First-principles data

We ran DFT-PBEsol on AgGaTe2 (110) [I-42d] (4.5 Å thick film) and found that its theoretical band gap is 1.82 eV. Experimentally, bulk AgGaTe2 (chalcopyrite, I-42d) has a band gap of 1.32 eV (298 K, direct).
We ran DFT-PBE on the (11-20) surface of In3PAs2 [P3m1] (8.6 Å film) and found that its electron affinity is 4.08 eV.
We ran DFT (LDA) on a sheet of TaWSe4 [C2/m] (2 layers) and found that its work function is 5.70 eV.
When RuIrPtNiAl4 [Pmmm] is calculated with DFT-PBEsol, the density of states within about 0.4 eV of the Fermi level is 0.321 states/eV per atom.
We ran PBE+D3(BJ) on a sheet of PbHgTe2 [R3m] (2 layers) (remark: doubtful) and found that its electron affinity is 4.72 eV.
When SrZnNF (100) [P4/nmm] (3.7 Å thick film) is calculated with DFT-PBE (remark: doubtful: it includes the strain energy of another functional's geometry), the surface energy is 0.58 J/m2.
We ran RPBE on CsRbPt3S4 [Fmm2] (remark: doubtful: it relaxed to a cell whose proportions differ from the given one's by over 8%) and found that its volume is 30.5 Å³/atom.
We ran DFT-PBE on the Fe_Ni^{×} defect in Fe6PtNi [Fm-3m] (32-atom host supercell) and found that its density of states within about 0.4 eV of the Fermi level is 1.135 states/eV per atom, its spin polarisation near the Fermi level is -51.67 %, its net spin moment of the cell is 69.22 μB and its largest spin moment on one atom is 2.714 μB.
We ran DFT-PBE on Mg2LiNi3In2 [P-4m2] and found that its density of states within about 0.4 eV of the Fermi level is 0.520 states/eV per atom and its energy of mixing from MgNi2In and MgLi2In in the Fm-3m structure is -9.611 meV/atom.
We ran DFT-PBEsol on alpha-quartz GeO2 (0001) [P3_221] (11.4 Å thick film) and found that its ionization energy is 8.32 eV.
When a 2D form of ScSbSeTe2 is calculated with DFT-HSE06 (remark: doubtful), the electron affinity is 3.27 eV.
When TiVSi4 (010) [Amm2] (5.2 Å thick film) is calculated with DFT-PBEsol, the mean distance to the nearest neighbour is 2.465 Å, the distance between the film's outermost nuclei is 3.805 Å and the shortest distance between two atoms is 2.391 Å.
When BaCd2Sb2 (10-11) [P-3m1] (11.0 Å thick film) is calculated with PET-OMAD-S (machine-learned potential), the surface energy is 0.30 J/m2.
When CdInAlO4 [R3m] is calculated with MACE-MPA-0 (machine-learned potential), the lowest optical phonon at the zone centre (negative if imaginary) is 71.94 cm⁻¹.
We ran optB88-vdW on NbPS [Immm] and found that its density of states within about 0.2 eV of the Fermi level is 0.621 states/eV per atom.
We ran DFT-PBEsol on TiPdSi2 (010) [Pmc2_1] (4.8 Å thick film) and found that its ionization energy is 4.75 eV.